{"formula": "first transition state in the aqueous cleavage of the B-F bond of [B(OH)2F-F]⁻ by water (helped by HF)", "case": "3 further explicit waters, etchant at 1 mol/L, dissociative path; at this point: B-F breaks and H transfer", "xc": "ωB97M-V/SMD//B3LYP-D4", "B(central)–F(leaving) Wiberg index": 0.25, "IAO charge on the central B atom [e]": 1.00, "q_IAO(leaving F) [e]": -0.61}